## RhCr3N [Pm-3m]
DFT-r2SCAN results
R at λ = 450 nm: 54 %
R at λ = 550 nm: 57 %
R at λ = 633 nm: 59 %
R at λ = 650 nm: 59 %